Simulation summary

Q: What does DFT-PBE give for trigonal Hg3S2Se (#156)?
A: The D_calc is 7.330 g/cc, the average nearest-neighbor distance is 2.619 Å, the unit-cell parameter a is 4.297 Å, the c is 21.10 Å and the mean distance d_avg of the 4 nearest atoms from the Hg site is 2.635 Å.

Task: estimate the DFT-PBEsol result for trigonal In2AlP3 (#156).
Answer: D_calc 4.090 g/cc, average nearest-neighbor distance 2.450 Å, unit-cell parameter a 4.058 Å, c 9.949 Å and mean distance between the P site and its first-shell neighbors 2.479 Å

Task: estimate the DFT-PBEsol result for tetragonal Co2IrPd2Si5 (#99).
Answer: D_calc 8.937 g/cc, average nearest-neighbor distance 2.470 Å, unit-cell parameter a 2.847 Å, c 15.21 Å and mean distance d_avg of the 12 nearest atoms from the Ir site 2.668 Å

Q: What does DFT-PBE give for triclinic Sn6Pb5Si (#1)?
A: The D_calc is 6.451 g/cc, the average nearest-neighbor distance is 2.849 Å, the unit-cell parameter a is 4.718 Å, the b-axis length is 8.262 Å, the c is 12.64 Å and the mean distance d_avg of the 4 nearest atoms from the Pb site is 2.972 Å.

Q: What does DFT-PBEsol give for β-Ge3N4 (#176)?
A: The D_calc is 5.248 g/cc, the average nearest-neighbor distance is 1.837 Å, the unit-cell parameter a is 8.056 Å, the c is 3.084 Å and the mean distance d_avg of the 4 nearest atoms from the Ge site is 1.841 Å.
In the lab, it shows a = 8.032, c = 3.078 Å (β). In the lab, Ge3N4 (hexagonal) shows a density of 5.25 g/cm³ (powder, 298 K).

Q: What does DFT-PBEsol give for tetragonal TaIrCo2 (#123)?
A: The D_calc is 16.07 g/cc, the average nearest-neighbor distance is 2.612 Å, the unit-cell parameter a is 3.720 Å, the c is 3.668 Å and the mean distance d_avg of the 12 nearest atoms from the Ir site is 2.618 Å.

Q: What does rev-vdW-DF2 give for AlIn2N3 (C2/m)?
A: The D_calc is 4.858 g/cc, the average nearest-neighbor distance is 1.940 Å, the unit-cell parameter a is 14.69 Å, the b-axis length is 3.322 Å, the c is 9.247 Å and the conventional unit cell angle β is 115.2 deg.

Q: What does DFT-PBE give for hexagonal NaBeAs (#194) (starting from the P63mc structure)?
A: The D_calc is 3.093 g/cc, the average nearest-neighbor distance is 2.529 Å, the unit-cell parameter a is 3.835 Å, the c is 9.016 Å and the shortest interatomic distance involving Be is 2.214 Å.
Measurements on it find a density of 3.16 g/cm³ (Ni2In type, directly measured density) and a = 3.82, c = 8.948 Å (Ni2In type, X-ray diffraction).